* monoclinic C14H12BrNO4 in C2: r²SCAN+rVV10 N 2p electron count per atom (filled states) 3.9, centroid of the occupied N 2p PDOS (E_VBM = 0) -7.14 eV, Br 4p electron count per atom (filled states) 5.0, centroid of the occupied Br 4p PDOS (E_VBM = 0) -2.19 eV
* monoclinic ScBiGeO5 in C2/c: DFT-r2SCAN Bi 6s electron count per atom (filled states) 1.8, centroid of the occupied Bi 6s PDOS (E_VBM = 0) -8.17 eV, Bi 6p electron count per atom (filled states) 1.2, centroid of the occupied Bi 6p PDOS (E_VBM = 0) -3.40 eV, Sc 3d electron count per atom (filled states) 1.2, centroid of the occupied Sc 3d PDOS (E_VBM = 0) -2.67 eV
* C20H25NO5 in P1: r²SCAN+rVV10 C 2p electron count per atom (filled states) 2.7, centroid of the occupied C 2p PDOS (E_VBM = 0) -5.47 eV, H 1s electron count per atom (filled states) 0.7, centroid of the occupied H 1s PDOS (E_VBM = 0) -5.49 eV, O 2p electron count per atom (filled states) 4.3, centroid of the occupied O 2p PDOS (E_VBM = 0) -4.46 eV
* tetragonal PaTlOS2 in P4/mmm: DFT-r2SCAN Tl 6s electron count per atom (filled states) 1.9, centroid of the occupied Tl 6s PDOS (E_VBM = 0) -3.57 eV, Tl 6p electron count per atom (filled states) 0.8, centroid of the occupied Tl 6p PDOS (E_VBM = 0) -3.22 eV, Pa 6d electron count per atom (filled states) 2.2, centroid of the occupied Pa 6d PDOS (E_VBM = 0) -4.34 eV
* La2MnPt3Si4 in P-4m2: DFT-r2SCAN La 5d electron count per atom (filled states) 2.3, lanthanum 5d band centre (filled states only, Fermi level at zero) -2.88 eV, La 4f electron count per atom (filled states) 0.2, lanthanum 4f band centre (filled states only, Fermi level at zero) -2.09 eV, Mn 3d electron count per atom (filled states) 5.5, manganese 3d band centre (filled states only, Fermi level at zero) -3.07 eV
* monoclinic C10H12AgAsF6N4 in C2/c: r²SCAN+rVV10 Ag 4d electron count per atom (filled states) 9.8, centroid of the occupied Ag 4d PDOS (E_VBM = 0) -2.36 eV, C 2p electron count per atom (filled states) 2.8, centroid of the occupied C 2p PDOS (E_VBM = 0) -5.34 eV, As 4s electron count per atom (filled states) 0.6, centroid of the occupied As 4s PDOS (E_VBM = 0) -12.18 eV
* rhombohedral Ag3PtPd3 in R-3: DFT-r2SCAN Pd 4d electron count per atom (filled states) 9.4, palladium 4d band centre (filled states only, Fermi level at zero) -2.16 eV, Pt 5d electron count per atom (filled states) 9.2, platinum 5d band centre (filled states only, Fermi level at zero) -2.36 eV, Ag 4d electron count per atom (filled states) 9.8, silver 4d band centre (filled states only, Fermi level at zero) -4.29 eV
* Hf4CNS2 in P-3m1: DFT-r2SCAN Hf 5d electron count per atom (filled states) 2.7, hafnium 5d band centre (filled states only, Fermi level at zero) -4.08 eV, C 2p electron count per atom (filled states) 3.3, carbon 2p band centre (filled states only, Fermi level at zero) -4.26 eV, N 2p electron count per atom (filled states) 4.0, nitrogen 2p band centre (filled states only, Fermi level at zero) -6.34 eV
* cubic SnRuNiSc in F-43m: DFT-r2SCAN Sn 5s electron count per atom (filled states) 1.3, tin 5s band centre (filled states only, Fermi level at zero) -8.72 eV, Sn 5p electron count per atom (filled states) 3.0, tin 5p band centre (filled states only, Fermi level at zero) -3.95 eV
* tetragonal Ga9ZrSc2 in P4/mmm: DFT-r2SCAN Ga 4p electron count per atom (filled states) 2.0, gallium 4p band centre (filled states only, Fermi level at zero) -3.98 eV
* cubic GaTi3H in Pm-3m: DFT-r2SCAN Ti 3d electron count per atom (filled states) 3.0, titanium 3d band centre (filled states only, Fermi level at zero) -1.54 eV, Ga 4s electron count per atom (filled states) 1.2, gallium 4s band centre (filled states only, Fermi level at zero) -7.02 eV, Ga 4p electron count per atom (filled states) 2.8, gallium 4p band centre (filled states only, Fermi level at zero) -2.62 eV
* monoclinic AgPd6Ba2Ge in C2/m: DFT-r2SCAN Ba 5p electron count per atom (filled states) 6.0, barium 5p band centre (filled states only, Fermi level at zero) -13.40 eV, Pd 4d electron count per atom (filled states) 9.5, palladium 4d band centre (filled states only, Fermi level at zero) -2.56 eV, Ag 4d electron count per atom (filled states) 9.8, silver 4d band centre (filled states only, Fermi level at zero) -4.63 eV